Crystal & Symmetry & Case & experiment & Theory & Result \\
\hline
tetragonal ScHf$_2$Sb & I$\bar{4}$ & - & - & r²SCAN & mean surface energy of the equilibrium shape 1.42 J/m²; share of the equilibrium shape on its main form of face 33.6 %; flatness of the equilibrium shape 1; elongation of the equilibrium shape 1.11; sphericity of the equilibrium shape 0.96; formation energy of a 5 nm particle -0.274 eV per atom \\
Ta2NbC3 & P63/mmc & - & - & r²SCAN & mean surface energy of the equilibrium shape 2.49 J/m²; share of the equilibrium shape on its main form of face 38 %; flatness of the equilibrium shape 1; elongation of the equilibrium shape 1.33; sphericity of the equilibrium shape 0.94; formation energy of a 5 nm particle -0.451 eV per atom \\
monoclinic Ti$_4$TaC$_4$ & C2/m & - & - & r²SCAN & mean surface energy of the equilibrium shape 2.09 J/m²; share of the equilibrium shape on its main form of face 64.1 %; flatness of the equilibrium shape 1.06; elongation of the equilibrium shape 1.05; sphericity of the equilibrium shape 0.83; formation energy of a 5 nm particle -0.732 eV per atom \\
brannerite-type magnesium metavanadate & - & face: (1 0 -1) & - & r²SCAN & mean surface energy of the equilibrium shape 0.65 J/m²; share of the equilibrium shape on its main form of face 29 %; flatness of the equilibrium shape 1.378; elongation of the equilibrium shape 1.03; sphericity of the equilibrium shape 0.88; formation energy of a 5 nm particle -2.601 eV per atom \\
germanium & - & face: (3 1 1) & surface energy 1.06 J/m² ({111} implied) & r2SCAN+rVV10 & mean surface energy of the equilibrium shape 1.28 J/m²; flatness of the equilibrium shape 1; elongation of the equilibrium shape 1; sphericity of the equilibrium shape 0.98; formation energy of a 5 nm particle 0.220 eV per atom; share of the equilibrium shape on {311} 0.0 % \\
tetragonal LaVO4 & I41/amd & - & - & r²SCAN & mean surface energy of the equilibrium shape 0.647 J/m²; share of the equilibrium shape on its main form of face 69 %; flatness of the equilibrium shape 1; elongation of the equilibrium shape 1.88; sphericity of the equilibrium shape 0.83; formation energy of a 5 nm particle -3.197 eV per atom \\
rhombohedral Sc$_3$SbTe$_2$ & R$\bar{3}$m & - & - & r²SCAN & mean surface energy of the equilibrium shape 0.70 J/m²; share of the equilibrium shape on its main form of face 49 %; flatness of the equilibrium shape 1; elongation of the equilibrium shape 1.17; sphericity of the equilibrium shape 0.91; formation energy of a 5 nm particle -1.148 eV per atom \\
tetragonal Zr$_8$C$_3$N$_4$ & I4/mmm & - & - & r²SCAN & mean surface energy of the equilibrium shape 1.73 J/m²; flatness of the equilibrium shape 1; elongation of the equilibrium shape 1.02; sphericity of the equilibrium shape 0.81; formation energy of a 5 nm particle -1.301 eV per atom \\
CsAgSn3 & I4mm & face: (0 0 1) & - & r²SCAN & mean surface energy of the equilibrium shape 0.37 J/m²; share of the equilibrium shape on its main form of face 41 %; flatness of the equilibrium shape 1.12; elongation of the equilibrium shape 1; sphericity of the equilibrium shape 0.95; formation energy of a 5 nm particle -0.052 eV per atom \\
orthorhombic ThSc$_2$ & Cmcm & - & - & r²SCAN & mean surface energy of the equilibrium shape 1.23 J/m²; flatness of the equilibrium shape 1.01; elongation of the equilibrium shape 1.02; sphericity of the equilibrium shape 0.96; formation energy of a 5 nm particle 0.331 eV per atom \\
cubic Zr$_3$SnC & Pm$\bar{3}$m & - & - & r2SCAN+rVV10 & mean surface energy of the equilibrium shape 1.69 J/m²; share of the equilibrium shape on its main form of face 54 %; flatness of the equilibrium shape 1; elongation of the equilibrium shape 1; sphericity of the equilibrium shape 0.94; formation energy of a 5 nm particle -0.390 eV per atom \\
Ta7Mo5 & P4/mmm & - & - & r²SCAN & mean surface energy of the equilibrium shape 2.878 J/m²; share of the equilibrium shape on its main form of face 49 %; flatness of the equilibrium shape 1.02; elongation of the equilibrium shape 1; sphericity of the equilibrium shape 0.94; formation energy of a 5 nm particle 0.209 eV per atom \\